DFT results

When triclinic C18H14I2N2O2 [P-1] is calculated with r2SCAN+rVV10, the mean atoms-in-molecules (AIM) charge on C is 0.15 e, the mean atoms-in-molecules (AIM) charge on H is 0.15 e, the mean atoms-in-molecules (AIM) charge on O is -1.24 e, the mean atoms-in-molecules (AIM) charge on N is -1.33 e and the mean atoms-in-molecules (AIM) charge on I is 0.12 e.
When monoclinic Cu2Na3KAs2 [Pm] is calculated with DFT-r2SCAN, the mean atoms-in-molecules (AIM) charge on K is 0.71 e, the mean atoms-in-molecules (AIM) charge on Na is 0.81 e, the mean atoms-in-molecules (AIM) charge on Cu is -0.16 e and the mean atoms-in-molecules (AIM) charge on As is -1.41 e.
We ran DFT-r2SCAN on hexagonal TiNi2Ge [P6_3/mmc] and found that its mean atoms-in-molecules (AIM) charge on Ni is -0.65 e, its mean atoms-in-molecules (AIM) charge on Ti is 1.49 e and its mean atoms-in-molecules (AIM) charge on Ge is -0.19 e.
We ran r2SCAN+rVV10 on PuS3 [P21/m] and found that its mean atoms-in-molecules (AIM) charge on Pu is 1.93 e and its mean atoms-in-molecules (AIM) charge on S is -0.64 e.
We ran DFT-r2SCAN on Ba6Rh5O15 [R32] and found that its mean atoms-in-molecules (AIM) charge on Ba is 1.61 e, its mean atoms-in-molecules (AIM) charge on Rh is 1.38 e and its mean atoms-in-molecules (AIM) charge on O is -1.10 e.
When Sc5TaIr6 [Immm] is calculated with DFT-r2SCAN, the mean atoms-in-molecules (AIM) charge on Sc is 1.63 e, the mean atoms-in-molecules (AIM) charge on Ta is 1.61 e and the mean atoms-in-molecules (AIM) charge on Ir is -1.63 e.
We ran DFT-r2SCAN on tetragonal Sc2Ba3H2O5 [I4/mmm] and found that its mean atoms-in-molecules (AIM) charge on Ba is 1.50 e, its mean atoms-in-molecules (AIM) charge on Sc is 2.03 e, its mean atoms-in-molecules (AIM) charge on O is -1.42 e and its mean atoms-in-molecules (AIM) charge on H is -0.74 e.
We ran DFT-r2SCAN on orthorhombic VBiO4 [Pbcn] and found that its mean atoms-in-molecules (AIM) charge on Bi is 2.12 e, its mean atoms-in-molecules (AIM) charge on V is 2.26 e and its mean atoms-in-molecules (AIM) charge on O is -1.09 e.
We ran DFT-r2SCAN on monoclinic Np2MnNa3N6 [C2/m] and found that its mean atoms-in-molecules (AIM) charge on Na is 0.85 e, its mean atoms-in-molecules (AIM) charge on Mn is 1.50 e, its mean atoms-in-molecules (AIM) charge on Np is 2.30 e and its mean atoms-in-molecules (AIM) charge on N is -1.44 e.
When triclinic Cu2F3 [P-1] is calculated with r2SCAN+U, the mean atoms-in-molecules (AIM) charge on Cu is 1.11 e and the mean atoms-in-molecules (AIM) charge on F is -0.74 e.
We ran DFT-r2SCAN on Hf3Co2Pd [P4/mmm] and found that its mean atoms-in-molecules (AIM) charge on Hf is 1.41 e, its mean atoms-in-molecules (AIM) charge on Co is -1.37 e and its mean atoms-in-molecules (AIM) charge on Pd is -1.49 e.
When orthorhombic Pd2SrSi [Cmcm] is calculated with DFT-r2SCAN, the mean atoms-in-molecules (AIM) charge on Sr is 1.39 e, the mean atoms-in-molecules (AIM) charge on Pd is -0.81 e and the mean atoms-in-molecules (AIM) charge on Si is 0.23 e.
When HfCrZn4 [F-43m] is calculated with DFT-r2SCAN, the mean atoms-in-molecules (AIM) charge on Hf is 1.33 e, the mean atoms-in-molecules (AIM) charge on Cr is 0.36 e and the mean atoms-in-molecules (AIM) charge on Zn is -0.42 e.
We ran DFT-r2SCAN on orthorhombic Al4IrRh3 [Pmmm] and found that its mean atoms-in-molecules (AIM) charge on Rh is -2.01 e, its mean atoms-in-molecules (AIM) charge on Ir is -2.59 e and its mean atoms-in-molecules (AIM) charge on Al is 2.15 e.
We ran DFT-r2SCAN on monoclinic Sn3Ni2Ca3 [C2/m] and found that its mean atoms-in-molecules (AIM) charge on Ca is 1.35 e, its mean atoms-in-molecules (AIM) charge on Ni is -0.73 e and its mean atoms-in-molecules (AIM) charge on Sn is -0.87 e.
When trigonal Cs3ClF2 [P-3m1] is calculated with r2SCAN+rVV10, the mean atoms-in-molecules (AIM) charge on Cs is 0.87 e, the mean atoms-in-molecules (AIM) charge on Cl is -0.84 e and the mean atoms-in-molecules (AIM) charge on F is -0.89 e.